HSE run on Y2CoVN4 (C2/m) (remark: the magnetic order is undecided) finished: maximum on-site magnetic moment = 2.00 Bohr magnetons, μ_0M_s = 0.12 T, energy advantage of parallel spin alignment over the best alternative arrangement = 0.0 meV per magnetic atom